Formula  Space group  Theory  Result
ClF2In  Imma  r²SCAN+rVV10  net spin moment 0.0 μ_B/atom
Al2Pt3Sr  P6/mmm  r²SCAN, harmonic  minimum optical phonon frequency at q = 0 (r2SCAN, imaginary given as negative) 51 1/cm; highest Γ-point phonon frequency without LO-TO splitting (r2SCAN) 374 1/cm; lowest wavenumber of the cell-doubling phonons calculated with r2SCAN (negative if imaginary) -20 1/cm; r²SCAN minimum phonon frequency (negative if imaginary, otherwise set to 0) -20 1/cm; highest r2SCAN phonon frequency 405 1/cm